Calculated properties

With r2SCAN, we obtain for Nb2Ru5ZnB2 (space group P4/mbm, tetragonal) a Ru–B nearest-neighbor distance of 2.16 Å, a Ru–Zn nearest-neighbor distance of 2.57 Å and a Nb–B nearest-neighbor distance of 2.58 Å.
Calculations on MnGa3 (space group Pnma, orthorhombic) with r2SCAN yield a Mn–Ga nearest-neighbor distance of 2.46 Å.
Calculations on Ca5Ge2Te2 (space group Cmce, orthorhombic) with r2SCAN+rVV10 yield a minimum Ge–Ge interatomic distance of 2.68 Å, a Ca–Ge nearest-neighbor distance of 3.08 Å and a Ca–Te nearest-neighbor distance of 3.19 Å.
Calculations on Tl2HgGeSe4 (space group I-42m, tetragonal) with r2SCAN+rVV10 yield a Ge–Se nearest-neighbor distance of 2.38 Å, a Hg–Se nearest-neighbor distance of 2.71 Å and a Tl–Se nearest-neighbor distance of 3.31 Å.
Calculations on BaSrZn2SnSi (space group P3m1, trigonal) with r2SCAN yield a Zn–Si nearest-neighbor distance of 2.59 Å, a Zn–Sn nearest-neighbor distance of 2.59 Å, a Sr–Zn nearest-neighbor distance of 3.37 Å and a Ba–Si nearest-neighbor distance of 3.51 Å.
Calculations on Ba3Sr4Ca (space group Immm) with r2SCAN yield a minimum Sr–Sr interatomic distance of 4.02 Å, a Sr–Ca nearest-neighbor distance of 4.04 Å and a minimum Ba–Ba interatomic distance of 4.12 Å.
With r2SCAN+U, we obtain for K3Ca2WO6 (space group C2/m, monoclinic) a W–O nearest-neighbor distance of 1.95 Å, a Ca–O nearest-neighbor distance of 2.33 Å and a K–O nearest-neighbor distance of 2.64 Å.
Calculations on FeZr2S4 (space group Cm, monoclinic) with r2SCAN yield a Fe–S nearest-neighbor distance of 2.24 Å and a Zr–S nearest-neighbor distance of 2.52 Å.